Computed values

We ran r²SCAN+D3(BJ) on CdCl2-type Br₂Cd ([11-20] axis strained uniaxially by +3%) and found that its V/N is 29.2 Å3/atom.